Calculated properties

r2SCAN+rVV10 gives the reaction SiH2Cl* → SiHCl* + H* (decomposition of an adsorbed fragment; the group's H moves to a surface Si atom that is three or more bonds from its site, and its Si atom bonds to a surface Si atom that is two bonds from its site) at the two atoms of one dimer (Si-SiH2Cl and Si-Cl) on otherwise clean Si(001)-2×1, strained by +3.0% in its plane (2.51 nm² cell) (remark: a bare dimer is flat rather than buckled in some state; on this stretched face a flat dimer may be lower) a H-Si distance at the transition state (a bond that the reaction forms) of 1.87 Å, a Si-Si distance at the transition state (a bond that the reaction forms) of 2.80 Å, a Si-H distance at the transition state (a bond that the reaction breaks) of 1.82 Å and a lower bound on the transition state's imaginary frequency of 960 cm-1.